Computed values

PtSTe [P2_1/m, no. 11] by TM (remark: doubtful: it includes the strain energy of another functional's geometry) => formation energy -0.33 eV per atom
WAl(110) surface [Fd-3m, no. 227], 8.8 Å thick film by DFT-LDA => work function 4.70 eV
PuGe3(111) surface [Pm-3m, no. 221], 4.8 Å thick film by GGA-PBEsol (remark: not the ground state) => mean distance to the nearest neighbour 2.843 Å, distance between the film's outermost nuclei 2.737 Å, shortest distance between two atoms 2.802 Å
Ruddlesden–Popper Ba3Sn2O7, In_Sn center, 1 out of 4 by r²SCAN => lattice constant a 4.175 Å, lattice constant c 21.62 Å, mean distance from the doped site to its 6 nearest neighbours 2.144 Å, change in volume per atom 1.575 %
SrMnBi2 [C2, no. 5], neutral V_Mn center (site 1 of 2), periodic cell with 32 atoms by r²SCAN (remark: doubtful: the moment doesn't fit the electron count, so bands are partly filled on this k-mesh) => calculated gap between filled and empty levels 0.000 eV
Rh5Ge2Si(100) surface [Pbam, no. 55], 10.7 Å thick film by r2SCAN+D3(BJ) => surface energy 2.14 J/m²
Ta4Nb3VC8 [P2/m, no. 10], neutral C_i center, periodic cell with 32 atoms by GGA-PBEsol => density of states within about 0.4 eV of the Fermi level 0.356 states/eV per atom
V2MoTe6 [C2/m, no. 12], freestanding sheet, 2L by DFT-LDA (remark: doubtful) => density of states within about 0.2 eV of the Fermi level 0.418 states/eV per atom